Computed values

When ScZr2Ag3Al3 [Amm2] is calculated with DFT-PBEsol, the formation enthalpy is -0.33 eV atom⁻¹.